DFT results

ordered GaTe<sub>0.25</sub>Se<sub>0.75</sub> in Pmn2<sub>1</sub>, Ge<sub>Ga</sub> defect (site 3 of 4), 1 out of 16
functional: r2SCAN+D3(BJ)
ΔE<sub>sub</sub>: 1.83 eV

Ruddlesden-Popper dibarium stannate in I4/mmm, As<sub>O</sub> defect (next to 1 Sn), 1 out of 20
functional: HSE
remark: doubtful: it includes the strain energy of another functional's geometry
ΔE<sub>sub</sub>: 6.18 eV

gallium sesquitelluride in I4<sub>1</sub>md, Ti<sub>Ga</sub> defect, 1 out of 12
functional: GGA-PBEsol
remark: doubtful
ΔE<sub>sub</sub>: -0.07 eV

Cr<sub>2</sub>Co<sub>3</sub>Ni<sub>3</sub> in Pmmm, Mn<sub>Ni</sub> defect (next to 6 Co, 4 Cr and 2 Ni), 1 out of 12
functional: MACE-MPA-0 (machine-learned potential)
ΔE<sub>sub</sub>: 0.01 eV

Pt<sub>2</sub>PdGe in Fmmm, Ag<sub>Pt</sub> defect (13-fold site), 1 out of 16
functional: HSE
remark: doubtful: it includes the strain energy of another functional's geometry
ΔE<sub>sub</sub>: 0.77 eV

BaCN2 in R-3c, Al substituting for C, 1 in 12
functional: GGA-PBEsol
ΔE<sub>sub</sub>: 3.50 eV

Sc<sub>5</sub>CoZn<sub>4</sub> in P4/mmm, Hg<sub>Zn</sub> defect (8-fold site), 1 out of 16
functional: SOGGA
remark: doubtful: it includes the strain energy of another functional's geometry
ΔE<sub>sub</sub>: -0.32 eV

kesterite copper zinc tin selenide in I-4, Ru<sub>Sn</sub> defect, 1 out of 4
functional: OFR2
remark: doubtful: it includes the strain energy of another functional's geometry
ΔE<sub>sub</sub>: 1.54 eV